A (100)-cut slab of HfTi2Al2 (with a thickness of about 7 Å, orientation given in the ordered crystal's own axes) was studied in PBEsol, where its lattice constant a equals 3.170 Å, its lattice constant b equals 7.373 Å, its mean distance to the nearest neighbour equals 2.684 Å and its height between the outermost atoms equals 6.063 Å.